DFT-HSE06 predicts that Co2BaF6 in P-31m, trigonal (+0.8% [11-20] uniaxial strain) has a magnetic moment of 0.7 μ_B/atom.

r²SCAN-L gives Nb2LaSrO6 in I-42m, tetragonal a volume per atom of 13 Å³ per atom.

DFT-r2SCAN predicts that Al3NiRu2 in P4/mmm, tetragonal (with the lattice vectors of Ru2RhAl3) has a D(E) averaged from about 0.2 eV below to about 0.2 eV above EF of 0.515 states/eV per atom.

PET-OMat-S (machine-learned potential) gives NiPtCo2 in I4/mmm, tetragonal (-3% equibiaxial strain in (100), other strain components zero) a strain-induced change in total energy of 18.64 meV per atom and an average in-plane stress (σxx + σyy)/2 (tensile > 0) of -8.229 GPa.

DFT-r2SCAN gives Al4Ga3P6As in R3m, rhombohedral a volume per atom of 21 Å³ per atom.

SOGGA gives Ga2NbMg in P4/mmm, tetragonal a ΘD (elastic) of 397.5 K.

PET-MAD-S 1.6 (machine-learned potential) gives AgZnScY in P4mm, tetragonal an enthalpy of formation of -0.4 eV atom⁻¹.

PBEsol on HSE06 bands + spin-orbit coupling predicts that rutile SnO2 in P42/mnm (+4.5% shear strain between [100] and [001]) has an orientation-averaged electron mobility at room temperature of 369.5 cm2/V·s. In the lab, SnO2 (rutile, P42/mnm) shows an electron mobility of 240 cm²/(V s) (highest reported, undoped).

MACE-MPA-0 (machine-learned potential) gives Pb4Mg2S3Se3 in Cm, monoclinic a K0 of 51 GPa.

BEEF-vdW gives Zn2Cd6SSe7 in P3m1, trigonal ((0001)-plane biaxial strain: +1.5%) a strain-induced change in total energy of 2.542 meV per atom and an average in-plane stress (σxx + σyy)/2 (tensile > 0) of 1.118 GPa.

PET-OMat-S (machine-learned potential) gives ScPd2AgGa2 in P-3m1 a G_VRH of 34.56 GPa, an E_Hill of 93.65 GPa, an elastic stiffness constant C11 of 194.7 GPa, an elastic stiffness constant C12 of 98.84 GPa, an elastic stiffness constant C13 of 73.16 GPa and an elastic stiffness constant C33 of 124.2 GPa.

DFT-PBEsol gives BiYO4 in C2/c, monoclinic a K0 of 136 GPa.